low quartz (SiO2), Li at an interstitial site adjacent to substitutional N on the O site (Li_i–N_O), net spin 1 μB at charge -1 and 0 μB at charge -2, in a metastable form at charge -1
functional: HSE
remark: one charge is never the lowest (negative U); the pair isn't bound at some charges; one vibration describes it poorly; from an extrapolated curve; such values missed their lab check
Huang–Rhys factor S for relaxation in charge state -2 from the geometry of charge state -1: 73